Computed values

polar Pca2₁ phase of ZrO₂ with 6.25 cat.% Ge, stress-free, one quasi-random Zr30Ge2O64 cell, lowest unconstrained path found for polarization reversal in 32 formula units | r²SCAN+rVV10 | volume per cation site (at the transition state) 33.87 Å³ | theoretical band gap (at the transition state) 4.42 eV
zincite (ZnO), P-on-O substitution (PO), charge -1, no free-carrier scattering, averaged over directions | r²SCAN + T-matrix and Boltzmann transport (remark: this method missed its lab check on dopants that give free carriers; the defect's scattering is probably a little low; the change in the bonds probably reaches beyond the atoms calculated) | threshold defect concentration (lowering the lattice thermal conductivity at 300 K by 10%) 2e+19 cm⁻³ | threshold defect concentration (lowering the lattice thermal conductivity at 300 K by 50%) 3.3e+20 cm⁻³
rearranged configuration of the OH-covered amorphous InGaZnO₄ surface after exchange of 3.4 OH groups per nm² for Cl, 1.16 nm² cell | r²SCAN+rVV10 (remark: a rebuilt layer, which a real surface needn't reach; from a provisional projection; one patch of a glass that a learned potential made) | mean ICOHP of the intact back bonds to O before the modification (surface In bonded to 1 Cl of the added atoms) -3.31 eV | mean ICOHP of the intact back bonds to O after the modification (surface In bonded to 1 Cl of the added atoms) -3.67 eV
SiHI(ads) → SiI(ads) + H(ads) on Si-terminated C54-phase TiSi₂(111) | harmonic transition-state theory on rev-vdW-DF2 (remark: this method missed its lab check on barriers) | log10 of the forward rate constant in s⁻¹ (200 °C) 8.1 | log10 of the forward rate constant in s⁻¹ (300 °C) 9.0 | log10 of the forward rate constant in s⁻¹ (400 °C) 9.6 | log10 of the backward rate constant in s⁻¹ (300 °C, per site at unit coverages) 9.1
quartz (SiO₂) (space group P3₂21), F in an interstitial position (Fᵢ), charge -1, atom: F with 1 Si at 1.72 Å, part of the defect | r²SCAN ΔSCF (remark: such values missed their lab check, which had only other elements) | core-level F 1s binding-energy shift (relative to F on O's site at charge +1) -7.30 eV | initial-state part of the F 1s shift (relative to F on O's site at charge +1) -7.20 eV | final-state (screening) part of the F 1s shift (relative to F on O's site at charge +1) -0.10 eV
fluorite-type CoSi2 (space group Fm-3m), Rh on Co's site | GGA-PBEsol (remark: not checked against measurements) | isotropic principal value of the elastic dipole (positive if it expands the crystal) 8.2 eV
ordered Hf₀.₅Zr₀.₅O₂ (space group Pc), In hopping between interstitial positions, an ordered alloy, path: the lowest for long-range travel along one line, charge +1 | GGA-PBEsol (remark: a rival form or path lies close; not checked against measurements) | lowest principal value of the saddle's elastic dipole less the ground state's orientation average (positive if it expands the crystal) -0.4 eV | middle principal value of the saddle's elastic dipole less the ground state's orientation average (positive if it expands the crystal) 3.1 eV | highest principal value of the saddle's elastic dipole less the ground state's orientation average (positive if it expands the crystal) 17.1 eV
amorphous gallium zinc oxide (Ga:Zn = 5:1 in atomic ratio) with interstitial hydrogen, Fermi level at the conduction band minimum, against ½H2 | r²SCAN (remark: a learned potential made the glass; not checked against measurements) | standard deviation over samples of the formation energy at the most stable site (charge +1) 0.25 eV | standard deviation over samples of the formation energy at the most stable site (charge -1, counting only the hydride at -1) 0.17 eV
Ru(0001) slab with an ordered (2×2) overlayer of O adatoms in threefold hcp positions (¼ monolayer), C atom (in C6H18HfN3; bonded to 3 H and N; one of 6 alike) of the adsorbed product of the step Hf(NMe2)4 → Hf(NMe2)3* + NMe2*, coverage 0.99 per nm² | r²SCAN+rVV10 (remark: the product may have lower forms) | shortest bond length C-H 1.09 Å | longest bond length C-H 1.11 Å | bond length C-N 1.44 Å | height above the adsorbate-free surface's top heavy atom 2.3 Å
loss of NCO from Zr(NCO)₄ to give Zr(NCO)₃ in the gas phase | r²SCAN-D4//ωB97X-D3(BJ) (remark: not checked against measurements) | bond dissociation energy at 0 K 5.07 eV
Al on Ta's site in amorphous Ni50Ta50, mean over sites | PBEsol on r²SCAN geometries (remark: the same calculation in r2SCAN missed its lab check; a learned potential made the glass; only 2 sites gave a value; sites were chosen for an easy hop of the host's atom) | activation energy of the vacancy hop relative to Ta's own (barrier difference less binding) 0.10 eV
wurtzite Al₀.₆₇Sc₀.₃₃N(0001) capacitor with short-circuited Al(111) electrodes, 8 cation planes thick, ordered alloy with zigzag chains of the rarer cation, fcc Al strained to fit the film, abrupt single-domain model, with 1 N removed and 1 O added for each outermost cation at its top interface, polarized away from the top interface | r²SCAN+rVV10 (remark: not checked against measurements) | out-of-plane polarization in the film's middle as a share of the bulk's 103 %